Computed values

baddeleyite-type hafnium oxide, (001) facet, 7.8 Å film by DFT (LDA) -> E_vac − E_VBM 7.54 eV
trigonal Zn2CaAs2 [P-3m1, #164], (10-11) facet, 12.9 Å film by revPBE -> computed minimum direct energy gap 0.837 eV
Cr2Cl3Br3, sheet by MS2 -> magnetic moment 0.75 μB/atom
Co4SiGe [P21/m], (010) surface, 7.4 Å film by DFT-PBEsol -> surface energy γ 2.41 J/m2
trigonal SiAl2 [P-3m1, #164], neutral Al_Si, 27-atom cell by LAK -> density of states N(E) averaged over approximately EF ± 0.4 eV 0.364 states/eV per atom
cubic germanium nitride [I-43d, #220], O_N, 1 in 16 by DFT-PBEsol -> lattice parameter a 6.853 Å, ⟨d⟩ from the doped site to its 3 NNs 1.932 Å, volumetric strain based on volume per atom 1.789 %
ScCl3, sheet by DFT-HSE06 -> E_vac − E_VBM 9.17 eV
monoclinic MnSSe [P2/m, #10] by DFT (LDA) -> density of states N(E) averaged over approximately EF ± 0.2 eV 0.616 states/eV per atom, spin polarization near the Fermi level -24.92 %, highest spin magnetic moment among all atomic sites 2.603 Bohr magnetons
monoclinic AlGa2N3 [Cm, #8], neutral Al_i, 36-atom cell by DFT-PBEsol -> maximum change in position of a host atom 1.171 Å
trigonal GeSi2C2Sn [P3m1, #156], (11-20) facet, 5.3 Å film by PET-OMat-S (machine-learned potential) -> surface energy γ 0.93 J/m2
tetragonal Ni2CoSi6 [I4/mmm, #139], (100) facet, 5.7 Å film by PW91 (remark: doubtful: it includes the strain energy of another functional's geometry) -> surface energy γ 1.52 J/m2
RbBr [Immm], Ca substituting for Rb, under +3% of biaxial strain in the (110) plane, 1 in 16 by DFT-PBE (remark: doubtful) -> total magnetic moment per cell 0.114 Bohr magnetons, highest spin magnetic moment among all atomic sites 0.003 Bohr magnetons